Calculated properties

Formula  Symmetry  Case  Theory  Remark  Result
IrRu  P-6m2  Ni at the Ir position (next to 12 Ir), with 6.25% nickel  PBEsol  -  density of states within about 0.4 eV of the Fermi level 0.947 states/eV per atom
fluorite-type CoSi$_{2}$  Fm-3m  Cd at the Si position, with 6.25% cadmium  v2-sregTM  -  density of states within about 0.4 eV of the Fermi level 0.432 states/eV per atom
Al$_{7}$AgCa$_{2}$  P4mm  neutral Al on the Ag site, 40-atom host supercell  r2SCAN+SOC  -  density of states within about 0.4 eV of the Fermi level 0.234 states/eV per atom
Al$_{3}$PtFe$_{2}$  P4/mmm  neutral vacant Al site (14-fold site), 24-atom host supercell  MN15-L  -  density of states within about 0.4 eV of the Fermi level 0.601 states/eV per atom; spin polarisation near the Fermi level -48.25 %; largest spin moment on one atom 2.676 μB
AgCu7  P2/m  -  r2SCAN  -  density of states within about 0.4 eV of the Fermi level 0.280 states/eV per atom
Pd$_{2}$ScY  Fm-3m  neutral vacant Sc site, 32-atom host supercell  LDA  -  density of states within about 0.4 eV of the Fermi level 0.622 states/eV per atom
AlInSc$_{2}$C  P4/mmm  -  r2SCAN  -  density of states within about 0.4 eV of the Fermi level 0.225 states/eV per atom
Al$_{2}$Cu$_{2}$Pt  P3m1  neutral Cu on the Al site (9-fold site), 30-atom host supercell  r2SCAN  -  density of states within about 0.4 eV of the Fermi level 0.339 states/eV per atom
AlTa$_{2}$C MAX phase  -  Sb at the Ta position, 1 of 16 replaced  HSE12s  -  density of states within about 0.4 eV of the Fermi level 0.294 states/eV per atom
WTa$_{5}$  Cmmm  neutral vacant Ta site (next to 12 Ta and 2 W), 24-atom host supercell  PBEsol  -  density of states within about 0.4 eV of the Fermi level 1.093 states/eV per atom
Co$_{2}$ZrBSi  I4mm  C at the B position, 1 of 5 replaced  GAM  doubtful: the average over energy may be far from the value at the Fermi level itself, and can even change the other way  density of states within about 0.4 eV of the Fermi level 0.587 states/eV per atom
ZnTi$_{2}$N MAX phase  -  -  SOGGA11  -  density of states within about 0.4 eV of the Fermi level 0.556 states/eV per atom
In$_{3}$Ru  Pnma  -  vdW-DF2  -  density of states within about 0.4 eV of the Fermi level 0.394 states/eV per atom
VNbF$_{6}$  Fm-3m  Zr at the Nb position, 1 of 4 replaced  LDA  not the ground state  density of states within about 0.4 eV of the Fermi level 0.610 states/eV per atom; spin polarisation near the Fermi level -14.94 %; net spin moment of the cell 8.989 μB; largest spin moment on one atom 2.271 μB
NbTi3O8  Cm  -  HSE06  -  density of states within about 0.4 eV of the Fermi level 0.280 states/eV per atom
La2Pt4Ga3Al  P-4m2  -  r2SCAN+SOC  -  density of states within about 0.4 eV of the Fermi level 0.629 states/eV per atom